DFT results

hybrid DFT (HSE06) predicts that an O monovacancy (V_O) in monoclinic hafnia (P2₁/c) (charge -2, spin 1, on the O site with 4 Hf at a mean 2.20 Å, about C1 symmetry, nucleus: Hf with 6 O at 2.05 to 2.29 Å, 3.3 Å from the atom with the most spin) (remark: hardly checked against measurements for such a metal; the ground state is unsure; the orbital term is left out, and may be large; the isotropic part lacks core polarization) has a principal ¹⁷⁷Hf hyperfine value (smallest in size) of -2.22 MHz, a principal ¹⁷⁷Hf hyperfine value (middle in size) of -5.26 MHz and a principal ¹⁷⁷Hf hyperfine value (largest in size) of -8.34 MHz.